Computed values

tetragonal La4YCu5 in P4/mmm, (110) facet, film thickness 7.5 Å; r2SCAN+SOC; electronic density of states near the Fermi level (within about 0.2 eV) 0.876 states/eV per atom
BeZn3Te4 in I-42m, (100) surface, 8.9 Å film; r²SCAN; ionization energy 5.61 eV
tetragonal ScBiSe in P4/nmm, (110) facet, film thickness 5.4 Å; PBEsol; WF 3.56 eV
orthorhombic TaMo2WSe8 in Pmm2; GFN1-xTB (tight binding); electronic density of states near the Fermi level (within about 0.4 eV) 0.391 states/eV per atom; isotropic shear modulus μ (Hill approximation) 28.50 GPa; isotropic Young's modulus in the Voigt–Reuss–Hill (VRH) scheme 72.03 GPa; highest Gamma-point phonon wavenumber of the calculated cell 297.8 cm-1; ΔH_mix relative to TaW3Se8 (Pmm2) and TaMo3Se8 (Pmm2) -13.54 meV atom⁻¹; Poisson's ratio from the Hill-averaged bulk and shear moduli 0.264
trigonal YbCdGe in P31m, neutral cadmium-on-germanium antisite defect (Cd_Ge) (next to 6 Cd and 3 Yb), periodic cell with 27 atoms; HSE06; electronic density of states near the Fermi level (within about 0.4 eV) 0.262 states/eV per atom
cubic MgRh2In in Fm-3m, (110) facet, film thickness 8.9 Å; vdW-DF3-opt1; WF 4.55 eV
tetragonal TaTi4C5 in I4/m, (001) facet, film thickness 4.3 Å; r²SCAN; WF 3.56 eV
Be2Sn2PAs3 in C2; MACE-MPA-0 (machine-learned potential); ΔHf -0.20 eV/atom
orthorhombic ordered In0.5Al0.5P0.5As0.5 in Pmm2; r²SCAN; theoretical widest band gap in the vicinity of the Fermi level 1.558 eV; theoretical occupied-unoccupied gap 1.558 eV
trigonal BeCdHgS3 in P3m1, (11-20) facet, film thickness 7.8 Å; MACE-MPA-0 (machine-learned potential); surface formation energy 0.08 J m⁻²
hexagonal Y2IrGa3 in P6_3/mmc, (10-10) facet, film thickness 14.1 Å; MACE-MPA-0 (machine-learned potential); surface formation energy 1.14 J m⁻²
rhombohedral Cd5Zn2S4Se3 in R3m, neutral selenium-site vacancy (V_Se) (site 1 of 3), 42-atom simulation cell, with respect to the elemental phases; optB88-vdW (remark: doubtful: it includes the strain energy of another functional's geometry); formation energy 1.95 eV
BaRhAl6 in P4/mmm, Ga substituting for Al (next to 5 Al), 1 in 24; r2SCAN+SOC; substitution energy E_sub -0.56 eV
orthorhombic ordered In0.25Ga0.75Se in Pmm2, antimony incorporated on the selenium sublattice (Sb_Se) (site 2 of 4), sublattice concentration 1/16; N12 (remark: doubtful: it includes the strain energy of another functional's geometry); substitution energy E_sub 2.02 eV
monoclinic PtNiGe2 in P2_1/m, (010) facet, film thickness 9.0 Å; r²SCAN; WF 4.87 eV
trigonal AgAuCuSn in P3m1, (11-20) facet, film thickness 4.2 Å; PBEsol; theoretical band-gap energy 0.00 eV
Y3PtAuAgIn3 in P3, neutral H interstitial, 27-atom cell; HISS; electronic density of states near the Fermi level (within about 0.4 eV) 0.270 states/eV per atom
tetragonal PdPtGe in P4/nmm; WC+SOC; electronic density of states near the Fermi level (within about 0.2 eV) 0.173 states/eV per atom
triclinic ordered Cs0.5Rb0.5Hg in P-1; r²SCAN; theoretical density 5.612 g/cm³; nearest-neighbor distance averaged over all atoms 3.406 Å; a 7.070 Å; unit-cell parameter b 7.467 Å; unit-cell parameter c 7.572 Å; Cs–neighbour distance averaged over the 13 closest atoms 4.213 Å
hexagonal ZrCrGe in P-62m, (10-10) facet, film thickness 5.8 Å; HSE06; theoretical band-gap energy 0.00 eV
orthorhombic CaTiO3 in Pnma, tantalum incorporated on the titanium sublattice (Ta_Ti), dopant: Ta, 12.5%; r²SCAN (remark: doubtful); total spin moment per cell 0.422 μB; maximum spin magnetic moment on a single atom 0.066 μB
rhombohedral MgPt2Zn2Ga2 in R-3m, (11-20) facet, film thickness 8.6 Å; r²SCAN; nearest-neighbor distance averaged over all atoms 2.540 Å; z_max − z_min of the slab's atomic positions 6.878 Å; minimum interatomic distance 2.442 Å
tetragonal ordered Mg0.5Zn0.5S0.25Se0.25Te0.5 in P-4; PBEsol; conduction-band effective mass 0.14 m0
In3B2PAs4 in Imm2, (100) surface, 7.6 Å film; MS1; electronic density of states near the Fermi level (within about 0.2 eV) 0.102 states/eV per atom
cubic RhSn2 in Fm-3m, (111) facet, film thickness 10.9 Å; r²SCAN; surface formation energy 0.80 J m⁻²
KLaTi2O6 in P4/mmm, N substituting for O (site 3 of 3), 1 in 24; HSE03; theoretical widest band gap in the vicinity of the Fermi level 1.436 eV; theoretical occupied-unoccupied gap 0.801 eV; total spin moment per cell 1 μB; maximum spin magnetic moment on a single atom 0.570 μB
monoclinic ordered Ga0.2Al0.8P0.2Sb0.8 in Cm, neutral aluminum-site vacancy (V_Al) (next to 4 Sb), periodic cell with 30 atoms; PBEsol; mean outward NN displacement Δr around the defect -0.384 Å; maximum atomic displacement in the host lattice 0.434 Å
Ba4SnF10 in I4/m; SevenNet-l3i5 (machine-learned potential); elastic stiffness constant C44 20.22 GPa; Poisson's ratio from the Hill-averaged bulk and shear moduli 0.336; longitudinal wave velocity of the polycrystalline aggregate 4.293 km/s; polycrystalline transverse sound velocity 2.135 km/s; θD^el 263.4 K
hexagonal W4C3Si in P6_3/mmc, indium incorporated on the silicon sublattice (In_Si), dopant: In, 25%; r²SCAN; a 3.137 Å; unit-cell parameter c 22.48 Å; average distance from the dopant site to its 6 nearest neighbors 3.024 Å; change in average atomic volume 3.340 %
Mn2PAs in Pmn21, neutral As vacancy, 32-atom cell; PBEsol; mean outward NN displacement Δr around the defect -0.022 Å; maximum atomic displacement in the host lattice 0.077 Å
tetragonal CrCuAl in P4/nmm, (101) facet, film thickness 8.3 Å; r²SCAN; electronic density of states near the Fermi level (within about 0.2 eV) 0.593 states/eV per atom
Mg2BN2Br in C2/c, (010) surface, 9.9 Å film; PBEsol; surface formation energy 0.85 J m⁻²